With ωB97M-V//ωB97X-D3(BJ), we obtain for gaseous RuCl(NH2) (name: amidochlororuthenium) a Ru 4d component of the MO hosting the attached electron after geometry relaxation of the anion of 75 %, a Ru 5s component of the MO hosting the attached electron after geometry relaxation of the anion of 22 % and an RMS radius of the excess-electron orbital in the relaxed anion of 1.4 angstrom.
With r²SCAN, we obtain for a W atom occupying a Zr lattice site (W_Zr) in TiZrPb2O6 (space group R3m) (remark: this charge state isn't settled) a nearest-neighbour distance dNN of W (neighbour: O), charge 0 of 1.91 angstrom and a Δr(W) from the lattice site, q = 0 of 0.09 angstrom.